First-principles data

Q: What does DFT (LDA) give for Li12TaBi3O16 (space group R3m, rhombohedral) (remark: doubtful: it includes the strain energy of another functional's geometry)?
A: The ΔE_mix vs. I-43m Li3BiO4 and I-43m Li3TaO4 is 2.239 meV per atom.